DFT results

formula, space group, case, method, result
Sr₂TiNbO₅S, #99, -, DFT-r2SCAN, energy of formation -3.01 eV per atom
CaTi3Sb4, Fmmm, -, DFT-PBEsol, net moment 0.00 μB per atom
ordered IrGe₀.₅Si₀.₅, #31, -, DFT-PBEsol, volume 14.7 Å³ per atom
Ba₂AlSbO₆, #225, -, DFT-HSE06, calculated band gap 3.43 eV
NaC₃, #164, -, DFT-PBEsol, resistivity at 300 K 11.7 μΩ cm
CaMg2Pt, Pnma, -, DFT-PBEsol, density 5.38 g/cm³; states at Fermi level 0.54 per eV per atom
Ac₂PI, #166, "wavelength: 633, thickness: 10", "r2SCAN, from the optical spectrum", plasma energy of the free electrons 2.61 eV
Zr₆TcTe₂, #189, -, isotropic Eliashberg theory in PBEsol, superconducting temperature by isotropic Eliashberg theory 6.2 K